DFT results

compound  symmetry  system  method  ΔEf [eV atom⁻¹]
TiRu7B  Pmma, No. 51  nonmagnetic calculation  r2SCAN meta-GGA  -0.09
LiNb2S4  P-3m1  -  r2SCAN meta-GGA  -1.38
BaCu2S2  P-3m1, No. 164  -  r2SCAN meta-GGA  -1.04
Zn2SiS4  I-4, No. 82  -  DFT (PBE)  -0.72
4H-germanium  -  -  r2SCAN meta-GGA  0.01
Na3LuF6  P-31c, No. 163  -  r2SCAN meta-GGA  -3.50
ScCo2Si  Fm-3m, No. 225  -  r2SCAN meta-GGA  -0.53
Y2Mg2Ru  I4/mmm, No. 139  -  DFT (PBE)  -0.23
AlCrF6  Fm-3m, No. 225  -  DFT (PBE)  -3.06
AgBiOBr2  P21/m, No. 11  -  DFT (PBEsol)  -0.81
Cs2TiS3  Cmcm, No. 63  -  DFT (PBE)  -1.41
NOCl (nitrosyl chloride)  Pnma, No. 62  -  r2SCAN+D4  -0.06
S2O3Cl3  P-1, No. 2  nonmagnetic calculation  r2SCAN+D4  -0.66
RaCu2S2  I4/mmm, No. 139  -  HSEsol  -1.11
NaCaSbTe3  Cm, No. 8  -  r2SCAN+rVV10  -0.97
LiMn2Ge  Fm-3m  -  r2SCAN meta-GGA  -0.17